Simulation summary

DFT-r2SCAN gives SrIrSiO6 [P312] an in-plane electron effective mass m*ab of 2.0 m_e and a conduction-band effective mass along c of 2.9 m_e. DFT-r2SCAN predicts that monoclinic Be2 K2 Mg1 Se4 [C2/m, monoclinic] has an effective mass of electrons along the crystallographic b axis of 0.29 m_e, an electron effective mass at 5° from the a axis of 0.47 m_e and an electron effective mass me* at 5° from the (001) normal of 1.6 m_e. r2SCAN+rVV10 gives Rb2NaRhCl6 [P-3m1] an in-plane electron effective mass m*ab of 1.1 m_e and a conduction-band effective mass along c of 16 m_e. r2SCAN+U predicts that triclinic Fr1 O18 P6 V1 Zn1 [P1, triclinic] has a me* along a of 8.4 m_e. DFT-r2SCAN predicts that orthorhombic Li1 N3 Si2 [Cmc2₁, orthorhombic] has a conduction-band effective mass along c of 0.42 m_e, an effective mass of electrons along the crystallographic b axis of 1.1 m_e and a me* along a of 1.7 m_e. DFT-r2SCAN predicts that monoclinic Ge2 O7 Sc1 Tb1 [C2, monoclinic] has an electron effective mass along a direction 21° from [001] of 0.42 m_e, an electron m* at 7° relative to [101] of 0.52 m_e and an effective mass of electrons along the crystallographic b axis of 0.53 m_e. r2SCAN+U predicts that Mg3Co3(AsO4)4 [P21/c] has an effective mass of electrons along the crystallographic b axis of 2.0 m_e, a conduction-band effective mass 2° off the bc-plane normal of 2.2 m_e and an electron effective mass along a direction 2° from [001] of 3.1 m_e. r2SCAN+rVV10 predicts that orthorhombic Cu4 Ge3 O12 Si1 [Pmm2, orthorhombic] has a me* along a of 1.5 m_e and a conduction-band effective mass along c of 19 m_e. DFT-r2SCAN gives tetragonal F6 Li1 Pd1 Zn1 [P4₂nm, tetragonal] an in-plane electron effective mass m*ab of 1.7 m_e and a conduction-band effective mass along c of 17 m_e. r2SCAN+rVV10 gives C12H9AuCl3N3 [P-1] a me* along a of 0.45 m_e and an electron effective mass along a direction 17° from [001] of 34 m_e. r2SCAN+rVV10 predicts that trigonal Ca1 Pa2 S6 [P3̄1m, trigonal] has an in-plane electron effective mass m*ab of 8.1 m_e and a conduction-band effective mass along c of 25 m_e. r2SCAN+rVV10 gives HgGa2Te2S2 [C2] an electron effective mass at 6° from the a axis of 0.18 m_e, an electron effective mass me* at 6° from the (001) normal of 0.25 m_e and an effective mass of electrons along the crystallographic b axis of 0.26 m_e. DFT-r2SCAN gives triclinic Hg1 Np1 O6 Zn2 [P1̄, triclinic] an electron m* at 2° relative to [101] of 1.7 m_e, an electron m* at 6° relative to [101̄] of 9.5 m_e and an effective mass of electrons (5° from the normal to the a–c plane) of 32 m_e. DFT-r2SCAN predicts that monoclinic K3 Pu2 S6 Ti1 [C2/m, monoclinic] has an effective mass of electrons along the crystallographic b axis of 0.75 m_e, an electron effective mass at 8° from the a axis of 1.2 m_e and an electron effective mass me* at 8° from the (001) normal of 3.3 m_e. r2SCAN+U predicts that trigonal Co1 Ga2 La3 O9 [P3̄m1, trigonal] has an in-plane electron effective mass m*ab of 0.90 m_e and a conduction-band effective mass along c of 1.2 m_e. DFT-r2SCAN predicts that NdPuZn2Sb2O2 [P4mm] has an in-plane electron effective mass m*ab of 14 m_e and a conduction-band effective mass along c of 29 m_e. r2SCAN+rVV10 predicts that Cs2EuI2Cl2 [I4/mmm] has an in-plane electron effective mass m*ab of 0.44 m_e. r2SCAN+rVV10 gives lithium formate monohydrate (CH₃LiO₃) an effective mass of electrons along the crystallographic b axis of 2.9 m_e, a me* along a of 3.5 m_e and a conduction-band effective mass along c of 4.5 m_e. r2SCAN+rVV10 predicts that tetragonal Ca1 Sn1 Te2 [P4/mmm, tetragonal] has an in-plane electron effective mass m*ab of 0.15 m_e and a conduction-band effective mass along c of 0.19 m_e. DFT-r2SCAN predicts that monoclinic Na1 O2 Pu1 [C2/c, monoclinic] has an electron effective mass me* at 6° from the (001) normal of 3.4 m_e, an effective mass of electrons along the crystallographic b axis of 12 m_e and an electron effective mass at 6° from the a axis of 15 m_e. DFT-r2SCAN predicts that triclinic K1 O8 P2 Ru1 [P1̄, triclinic] has an effective mass of electrons along the crystallographic b axis of 1.7 m_e. DFT-r2SCAN predicts that monoclinic Be2 Cs2 Mg1 S4 [C2/m, monoclinic] has an effective mass of electrons along the crystallographic b axis of 0.52 m_e, a conduction-band effective mass 3° off the bc-plane normal of 0.71 m_e and an electron effective mass along a direction 3° from [001] of 1.4 m_e. DFT-r2SCAN gives orthorhombic bismuth fluoride (BiF₃) [Pnma, orthorhombic] a conduction-band effective mass along c of 2.0 m_e, a me* along a of 3.1 m_e and an effective mass of electrons along the crystallographic b axis of 5.5 m_e. DFT-r2SCAN gives rhombohedral Al1 Mg2 O6 V1 [R3, rhombohedral] an in-plane electron effective mass m*ab of 4.8 m_e and a conduction-band effective mass along c of 31 m_e. DFT-r2SCAN predicts that RaAu2O4 [I41/a] has an in-plane electron effective mass m*ab of 15 m_e and a conduction-band effective mass along c of 4.4 m_e. DFT-r2SCAN gives monoclinic Bi1 Li1 Mg2 Na2 O6 [C2/m, monoclinic] a conduction-band effective mass along the bc-plane normal of 0.48 m_e, an effective mass of electrons along the crystallographic b axis of 0.50 m_e and a conduction-band effective mass along c of 0.73 m_e. r2SCAN+rVV10 predicts that monoclinic Br3 Cl1 Tl2 Zn1 [P2₁/m, monoclinic] has an electron effective mass along a direction 11° from [001] of 0.49 m_e, an effective mass of electrons along the crystallographic b axis of 0.54 m_e and a conduction-band effective mass 11° off the bc-plane normal of 0.90 m_e. r2SCAN+rVV10 predicts that monoclinic Bi1 Se6 Tb2 Tl3 [C2/m, monoclinic] has a conduction-band effective mass along the [101̄] axis of 0.15 m_e and a me* perpendicular to that axis of 0.42 m_e. r2SCAN+rVV10 predicts that tetragonal Br5 I1 Rb2 Ti1 [I4mm, tetragonal] has an in-plane electron effective mass m*ab of 3.3 m_e and a conduction-band effective mass along c of 1.9 m_e. r2SCAN+U gives Sr2CrHfO6 [I4/m] an in-plane electron effective mass m*ab of 0.51 m_e. DFT-r2SCAN predicts that YSiF7 [P21/c] has an electron effective mass along a direction 15° from [001] of 21 m_e, a conduction-band effective mass 15° off the bc-plane normal of 30 m_e and an effective mass of electrons along the crystallographic b axis of 32 m_e. DFT-r2SCAN predicts that trigonal Cs3 O6 Se2 Tl1 [P3̄m1, trigonal] has an in-plane electron effective mass m*ab of 0.67 m_e and a conduction-band effective mass along c of 0.88 m_e.